DFT results

Formula, Case, Theory, Remark, Slab deformation energy [eV], Deformation energy of the adsorbate [eV], Interaction energy of the strained adsorbate and surface in the distortion/interaction analysis [eV], Change in nonlocal dispersion energy on adsorption [eV]
bis(1-dimethylamino-2-methyl-2-propoxo)tin adsorbed on α-cristobalite SiO2(101) with 4.9 single silanols per nm², associative (non-dissociative) adsorption at 0.61 nm⁻², r2SCAN+rVV10, "partly dissociated, with a bond stretched by over 18%", 0.48, 0.60, -2.49, -0.66
"butanal adsorbed on Si(100)-(2×1), with one OH and one H on each dimer, and every OH on the same side of the row", associative (non-dissociative) adsorption at 0.85 nm⁻², r2SCAN+rVV10, "at best metastable, as a reacted form is lower in r2SCAN+rVV10", 0.08, 0.03, -0.78, -0.25